Crystal & System & Theory & Remark & Transition level above valence band of amorphous HfO2 (+2/0) [eV] \\
\hline
O vacancy near the amorphous HfO2/amorphous Al2O3 interface & interface 2, depth 1.0 Å into a-Al2O3, CN(Al) = 2, CN(Hf) = 1 & HISS & one site in one model; not converged with the cell's size; a lower structure may be missing; the same calculation in HSE06 missed its lab check & 4.44 \\